Calculations on a Na atom occupying an Al lattice site (Na_{Al}) in aluminum nitride (AlN) (charge -1, spin 1/2, about Cs symmetry, nucleus: N with 4 Al at 1.88 to 1.90 Å, 2.83 Å from the atom with the most spin, mean of 2 alike) with r2SCAN on HSE06 geometries yield a CQ(¹⁴N) of -0.08 MHz and an integrated spin magnetization in the atom's Voronoi volume of 0.050 electrons.

With HSE06, we obtain for P21/c Hf0.25Zr0.75O2 with 6.25% of the cations replaced by Gd, charge-balanced by O vacancies at 1.56% site concentration (stress-free, one quasi-random Zr23Hf7Gd2O63 cell) a tr(ε^S)/3 (static, relative) of 18.6, an ε_min^S (static, smallest principal value) of 16.1, a second-largest principal static permittivity at constant strain of 19.1 and a largest principal static dielectric constant at fixed strain of 20.7.

With G0W0@ωB97X-D3(BJ)//ωB97X-D3(BJ), we obtain for gaseous PhOMe (name: anisole) an EB of occupied level 1 (numbered from the HOMO, degenerate levels grouped) of 8.4 eV, an EB of occupied level 2 (numbered from the HOMO, degenerate levels grouped) of 9.3 eV, an EB of occupied level 3 (numbered from the HOMO, degenerate levels grouped) of 11.7 eV, an EB of occupied level 4 (numbered from the HOMO, degenerate levels grouped) of 12.7 eV, an EB of occupied level 5 (numbered from the HOMO, degenerate levels grouped) of 13.0 eV and an EB of occupied level 6 (numbered from the HOMO, degenerate levels grouped) of 13.1 eV.

Calculations on an O atom (neighbours Ga at 1.85 Å (which has 4 O), Ga at 1.91 Å (4 O), In at 2.32 Å (6 O); 3.11 Å from the defect) at an O vacancy with one H 4.1 Å away (charge 0; as H on metal; the missing O was bonded to 1 In and 2 Ga; the metals nearest to the vacant site are In at 1.7 Å, Ga at 2.3 Å, Zn at 2.3 Å, Zn at 3.8 Å and Ga at 3.8 Å) in amorphous InGaZnO4 of low density (4.75 g/cm³) with r2SCAN (remark: a learned potential made the glass; this form is never the stable one in HSE06) yield a l = 0 component of the spin population in the atom's PAW augmentation sphere of 0.008 electrons and a p component of the local spin magnetization in the PAW sphere of 0.051 electrons.

Calculations on a Zn atom (bonded to 5 O; 3.97 Å from the defect) at an O vacancy holding two H (charge +2; as one H on metal and a hydroxyl; the missing O was bonded to 1 Ga and 3 Zn; nearest metals Ga at 1.7 Å, Zn at 2.1 Å, Zn at 2.3 Å, Zn at 2.9 Å and Ga at 3.4 Å) in Ga-Zn-O in the amorphous phase (Ga:Zn at. ratio 1:2) with LAK on r2SCAN geometries (remark: such values missed their lab check; a learned potential made the glass) yield a zinc-67 quadrupolar coupling C_Q of -17.3 MHz.

With rev-vdW-DF2, we obtain for *CH2CH → *CH2 + *CH on the Al-terminated (10-11) facet of Ni2Al3 (remark: this method missed its lab check) an activation energy from the adsorbed reactant of 1.16 eV.

With harmonic transition-state theory on rev-vdW-DF2, we obtain for the reaction Al(N(CH3)2)3Cl* → Al(N(CH3)2)3* + Cl* on Al-terminated D023-ZrAl3(110) (remark: this method missed its lab check on barriers) a log10 k_fwd (s⁻¹) at 200 °C of 6.8, a log10 k_fwd (s⁻¹) at 300 °C of 8.1, a log10 k_fwd (s⁻¹) at 400 °C of 9.0 and a base-10 logarithm of the per-site reverse rate constant in s⁻¹ at 300 °C and unit coverages of 3.0.

With r2SCAN, we obtain for an O atom (bonded to 3 In and 1 Ga; 3.97 Å from the defect) at an O vacancy holding two H (charge 0; as two H on metals; the missing O was bonded to 2 In and 2 Ga; nearest metals In at 1.9 Å, Ga at 2.1 Å, In at 2.1 Å, Ga at 2.9 Å and Ga at 3.4 Å) in amorphous In-Ga oxide (In:Ga = 2:1) (remark: such values missed their lab check; a learned potential made the glass; includes a lasting rearrangement of the glass; the sign means little, as η is near 1) a ¹⁷O QCC (C_Q) of -1.57 MHz and an asymmetry parameter η of the electric field gradient tensor of 0.92.

With PBE0-D3(BJ)/SMD//B3LYP-D4, we obtain for acid hydrolysis of the Hf–O bond in the HfO2 cluster model Hf(OH)F2-OHf(OH)3 by aqueous H3O⁺ (3 further explicit waters, etchant at 1 mol/L, hydrolysis) (remark: this method missed its lab check; the metal has fewer neighbors than in many solids, so may react far more easily than its film; the metal may hold too few waters; ωB97M-V's barriers on metals are below measured ones; forms with a further bridge, which can be much lower, were left out) a ΔG‡(25 °C, largest rise from reactants or any earlier minimum) of 62.8 kJ mol⁻¹ and a log10 of the pseudo-first-order Eyring rate constant per bond in s⁻¹ at 25 °C and 1 mol/L etchant of 1.8.

With r2SCAN + T-matrix and Boltzmann transport, we obtain for Sn on C's site in 3C-SiC in F-43m (charge +3, 3 unpaired electrons, no free-carrier scattering, 1e20 defects/cm³) (remark: this method missed its lab check on dopants that give free carriers; the defect's scattering is probably a little low; leaves out scattering by the defect's spin or reorientation) a mean phonon-defect scattering rate at 2 THz (force-constant perturbation only) of 0.29 ns⁻¹, a mean phonon-defect scattering rate at 3 THz (force-constant perturbation only) of 1.5 ns⁻¹, a mean phonon-defect scattering rate at 4 THz (force-constant perturbation only) of 5.7 ns⁻¹, a mean phonon-defect scattering rate at 6 THz (force-constant perturbation only) of 190 ns⁻¹, a mean phonon-defect scattering rate at 8 THz (force-constant perturbation only) of 170 ns⁻¹ and a mean phonon-defect scattering rate at 12 THz (force-constant perturbation only) of 130 ns⁻¹.

Calculations on a Ga atom (bonded to 4 O; 2.76 Å from the defect) at an O vacancy (charge +2; the missing O was bonded to 1 In and 2 Ga; nearest metals Ga at 2.2 Å, In at 2.2 Å, Ga at 2.8 Å, Zn at 3.0 Å and In at 3.1 Å) in amorphous multicomponent oxide with In, Ga and Zn cations in a mole ratio of 2:3:1 with r2SCAN (remark: not checked against measurements; a learned potential made the glass; without the cell's charged background, about 0.2 eV higher per unit of positive charge; with the core hole its sign may differ) yield an initial-state Ga 1s core-level binding energy shift relative to the Ga average in the defect-free film of 0.03 eV and a change in the atom's initial-state Ga 1s binding energy on introducing the defect of -0.10 eV.

Calculations on the etch step (*Si)2(*SiH)Si(OH) + OH(g) → Si-O-Si, with the radical bridging the two atoms whose bond has parted (OH• breaking the Si-Si back bond) on Si(100)-(2×1) surface with every surface dimer terminated by one H per atom (1.18 nm² cell) with r2SCAN+rVV10 yield a d_Si-O (new bond, product) of 1.79 Å.

Calculations on B on Si's site next to a vacancy of O in Si2N2O in Cmc21 (in its lowest form at each charge) with HSE06 (remark: the supercell may bias an open shell's anisotropy; not checked against measurements) yield a change in defect formation energy at -1.5% volumetric strain under hydrostatic deformation, charge state 0 of -56 meV, a change in defect formation energy at +1.5% volumetric strain under hydrostatic deformation, charge state 0 of 52 meV, a change in defect formation energy at -2% biaxial strain in the (001) plane for charge state 0 of -78 meV, a change in defect formation energy at +2% biaxial strain in the (001) plane for charge state 0 of -31 meV, a ΔEf (q = 0) at -1% strain under uniaxial stress along [100] of 12 meV and a ΔEf (q = 0) at +1% strain under uniaxial stress along [100] of -33 meV.

Calculations on the reaction H2Se(g) → SeH* + H* (dissociative adsorption; SeH goes to the In atom and H to the As atom) at two bonded surface atoms (bare In and bare As) on clean (110) face of InAs (1.57 nm² cell) with RPBE//r2SCAN+rVV10 (remark: not checked against measurements) yield an E_ads of the unreacted molecule (negative = bound) of -0.26 eV and a reaction energy ΔE, separated reactants → product of -0.50 eV.

Calculations on an O atom (bonded to 1 Ga and 3 Zn; 3.80 Å from the defect) at an O vacancy (charge +2; the missing O was bonded to 1 Ga and 3 Zn; nearest metals Ga at 2.0 Å, Zn at 2.1 Å, Zn at 2.7 Å, Zn at 2.8 Å and Ga at 3.4 Å) in amorphous In-Ga-Zn oxide (In:Ga:Zn = 1:3:6) with LAK on r2SCAN geometries (remark: such values missed their lab check; a learned potential made the glass; the sign means little, as η is near 1) yield a ¹⁷O QCC (C_Q) of -1.22 MHz.

Calculations on the reaction Zn-O + H2O → Zn-OH + H-O of one molecule with one Zn-O bond in ZnSnO3 (amorphous) (at one 1.98 Å bond picked for a low product, with the attacked Zn bonded to 5 O, and the leaving O to 2 Zn and 2 Sn at angles of 94°, 102° and 108° to the bond) with PBE0-D3(BJ) on r2SCAN+rVV10 geometries (remark: a learned potential made the glass; the attacked bond doesn't fully break) yield a calculated Γ-point band gap of the cell at the transition state of 3.11 eV and a calculated product-state energy gap of the cell at the Gamma point of 3.26 eV.

With RPBE, we obtain for PtAl2 in Fm-3m (fluorite-type structure, in biaxial tension in (110), equal strains in the plane, free along its normal) (remark: not checked against measurements; in r2SCAN an instability sets in before the peak) a theoretical biaxial strength at the first true-stress peak of 4.70 GPa and a biaxial engineering strain ε_peak corresponding to the peak stress of 4.9 %.

Calculations on the gas-phase ion-pair formation e⁻ + PhNMe2 → Ph⁻ + NMe2⁺ (rearranged) + e⁻ (parent molecule: N,N-dimethylaniline) with B2GP-PLYP-D3(BJ)//ωB97X-D3(BJ) (remark: not checked against measurements) yield a thermodynamic energy threshold E_thr at 0 K of 8.66 eV.

Calculations on a Zr-site vacancy (V_{Zr}) in zircon (ZrSiO4) (charge -1, spin 1/2, about C1 symmetry, nucleus: O with 1 Si at 1.70 Å and 1 Zr at 2.38 Å, with the most spin) with DD-PBE0 on HSE06 geometries (remark: this charge is never the stable one; the state is in doubt) yield an a_iso(¹⁷O) of -41.0 MHz, an anisotropic part b of the ¹⁷O hyperfine interaction (A∥ = a_iso + 2b) of -131 MHz, a ¹⁷O NQCC of -14.9 MHz and an integrated spin magnetization in the atom's Voronoi volume of 0.892 electrons.

With HSE06, we obtain for a Ga vacancy near the interface of SiO2 on GaN(1-100) (4.3 Å into the GaN from interface 2, at a site bonded to 4 N) (remark: one site in one model; the defect moves or rebonds away from this site) a M_tot (spin) for charge state +1 of 0.00 Bohr magnetons and a shortest N···N separation across the vacancy, charge state +1 of 1.12 Å.

Calculations on a PKA on the In sublattice of As2GaIn (CuAu-ordered zinc blende structure, bonded to 4 As, 144-atom cell at 0 K, kicked along [-0.48 -0.73 1], 14° from pointing at a bonded neighbour, on a line that passes 0.6 Å from the As atom 2.5 Å ahead, one trajectory after a recoil of 10.9 eV) with r2SCAN molecular dynamics yield an excess potential energy over the defect-free crystal at t = 76.12 fs of 6.34 eV, an excess potential energy over the defect-free crystal at t = 113.61 fs of 8.60 eV, an excess potential energy over the defect-free crystal at t = 166.11 fs of 9.12 eV, an excess potential energy over the defect-free crystal at t = 248.61 fs of 8.83 eV, an excess potential energy over the defect-free crystal at t = 376.11 fs of 7.94 eV and an excess potential energy over the defect-free crystal at t = 556.11 fs of 7.80 eV.

Calculations on CrSi2 in P6222 (C40 structure, in shear on (11-21) along [1-100], other stresses relaxed) with RPBE (remark: not checked against measurements) yield a shear strain (engineering) at peak stress of 21 %.

Calculations on a slab model of the monoclinic Hf0.5Zr0.5O2 (-111) surface (P21/c, free-standing, 6 cation layers) (Hf and Zr in alternate planes, bare, doped with 2 Lu for Hf and 1 O vacancy per 44 Å² cell, dopants in the second cation layer) with PBEsol on r2SCAN+rVV10 geometries (remark: the same calculation in r2SCAN+rVV10 missed its lab check; includes a move of the O vacancy to the surface) yield a Lu segregation energy from the middle of the slab, negative values favourable of -0.498 eV per Lu.

With LAK on r2SCAN geometries, we obtain for an In atom (bonded to 6 O; 3.27 Å from the defect) at interstitial H (charge -1; as a hydroxyl; nearest metals In at 2.7 Å, In at 2.8 Å, Zn at 2.9 Å, In at 3.2 Å and In at 3.3 Å) in amorphous multicomponent oxide with In, Ga and Zn cations in a mole ratio of 10:1:1 (remark: such values missed their lab check, which had only other elements; a learned potential made the glass; it may ionize in a larger cell; metals trap two of the electrons, and in HSE06 such forms are almost never as stable as charge +1) a ¹¹⁵In quadrupolar coupling constant C_Q of 234 MHz.

With rev-vdW-DF2, we obtain for I* on Si-terminated TaSi2(10-12) pre-covered with 11.8 Si nm⁻² (1.53 nm² cell) (remark: this method missed its lab check on clean surfaces; the surface itself rearranges) a ΔΔE_ads vs. clean surface (positive = weaker binding) of 0.13 eV.

With HSE06 ΔSCF, we obtain for an O atom (bonded to 1 Si at 1.65 Å and 2 Hf at 2.09 to 2.58 Å; 3.5 Å from the defect's centre; 0.9 Å into the amorphous SiO2 from the interface) at interstitial H (charge +1; 2.0 Å into the amorphous SiO2 from the interface) in a stack of amorphous Hf0.5Zr0.5O2 on amorphous SiO2 (remark: atoms' shifts narrowly missed their lab check; one small model of the interface; includes this model's interface dipole; not converged with the cell's size) an O 1s core-electron binding energy shift (ΔCEBE), zeroed at the interior average of the amorphous Hf0.5Zr0.5O2 film without the defect of 1.22 eV.

With RPBE on rescaled r2SCAN geometries, we obtain for a freestanding 0.9-nm-thick (0001)-oriented thin film of palladium silicide (Pd2Si) in P-62m, hexagonal (5 atomic layers, both faces Pd/Si-terminated and cut 1.75 Å above the next Pd/Si layer, 300 K, current along [11-20]) (remark: not checked against measurements) a ballistic-limit G/W (chemical potential shift Δμ = -0.2 eV) of 4.27 G₀/nm.

Calculations on a N atom occupying a S lattice site (N_{S}) in zincblende zinc sulfide in F-43m, cubic (net spin 1 μB at charge 0 and 0 μB at charge -1) with r2SCAN (remark: one vibration describes it poorly; one charge would lose its carrier to a band; such barriers missed their lab check, and real ones can be far lower) yield a classical thermal barrier for electron capture from the 1D configuration-coordinate model, starting charge state 0 of 0.50 eV.

Calculations on the cleavage of the Ge-H bond of Ge(GeH3)3-H (a cluster model of germanium) by HF2⁻ with NH4⁺ in aqueous solution (3 further explicit waters, etchant at 1 mol/L, its parts already together, direct path with no adduct) with ωB97M-V/SMD//B3LYP-D4 (remark: this method missed its lab check) yield a Gibbs free energy of association of the separated reactants into the reactant complex at 25 °C of 17.8 kJ mol⁻¹, a ΔG(separated reactants → TS) at 25 °C for Ge–H rupture accompanied by Ge–F formation and H transfer of 132.8 kJ mol⁻¹ and a ΔG(separated reactants → product complex) at 25 °C of 16.6 kJ mol⁻¹.

Calculations on substitutional Cl on an Al site at the metastable Al-terminated θ-CuAl2(001)/N-terminated WC-type TaN(0001) coincidence interface (one solute atom per 1.08 nm², matched at 3:15 surface cells, rotated by 15°, TaN strained by 0.1% and -3.7%) with RPBE (remark: the same calculation in r2SCAN missed its lab check; an idealized interface, with no sites tried inside the TaN; the clean interface may be only metastable; may depend strongly on the coverage; a lower structure may exist; the fracture surfaces are metastable; a lower, rearranged form isn't counted; the conductor would break within itself first) yield a Rice-Wang change in work of separation per solute atom, solute on the CuAl2 fracture surface (negative if embrittling) of -2.24 eV.

Calculations on an O atom (bonded to 1 In and 2 Ga; 2.99 Å from the defect) at an O vacancy holding two H (charge 0; as two H on metals; the missing O was bonded to 3 Ga; nearest metals Ga at 1.9 Å, Ga at 2.0 Å, Ga at 2.1 Å, Ga at 3.7 Å and Ga at 3.9 Å) in In-Ga-O in the amorphous phase (In:Ga at. ratio 1:5) with r2SCAN (remark: not checked against measurements; a learned potential made the glass; with the core hole its sign may differ) yield an initial-state O 1s core-level binding energy shift relative to the O average in the defect-free film of 0.67 eV and a change in the atom's initial-state O 1s binding energy on introducing the defect of -0.02 eV.

With rev-vdW-DF2, we obtain for CH3(ads) on (Al,Co)-terminated CoAl(110) with Al(CH3)(ads) already present at 7.7 nm⁻² (0.91 nm² cell) a smallest bond length between C of the adsorbate and Co of the surface of 2.02 Å, a smallest bond length between H of the adsorbate and Co of the surface of 1.67 Å and a maximum C-H bond length within the adsorbate of 1.21 Å.